1. Ag3 Eu1 P2 S8 [C2/c]: r²SCAN mean Ag Bader volume 20.1 Å3, mean Eu Bader volume 18.3 Å3, mean P Bader volume 10.2 Å3, mean S Bader volume 27.4 Å3
2. ordered SrSn₁.₅Ge₀.₅ [Pmm2]: r²SCAN L* 73, CIELAB red-green coordinate a* -4, colour coordinate b* -4, C*ab 6
3. CaLa3Fe4O12 [Pm]: HSE06 calculated bandgap 0.00 eV
4. ordered SrIn₃.₅Ga₀.₅ [P4̄m2]: r²SCAN Vzz(Sr) 1.35 ×10²¹ V/m², EFG asymmetry parameter η at the Sr site 0.12, magnitude of CQ(Sr) 9.96 MHz, maximum strontium nuclear quadrupole resonance (NQR) frequency 1.66 MHz, Vzz(Ga) -6.00 ×10²¹ V/m², EFG asymmetry parameter η at the Ga site 0.00